Simulation summary

SOGGA predicts that KAgZn3SO3 in Cm (remark: doubtful: it includes the strain energy of another functional's geometry) has an energy of mixing from KAgZn3O4 and KAgZn3S4 in the Cm structure of 38.41 meV/atom.